First-principles data

Formula & Symmetry & Functional & Remark & Formation energy referenced to the R-3m phases of CsLuS$_2$ and CsLaS$_2$ [meV per atom] \\
\hline
Cs3LaLu2S6 & C2/m & PBE+D3(BJ) & doubtful: it includes the strain energy of another functional's geometry & 11.46 \\
Cs$_3$La$_2$LuS$_6$ (cesium lanthanum lutetium sulfide) & C2/m, no. 12 & AM05 & doubtful: it includes the strain energy of another functional's geometry & 11.14 \\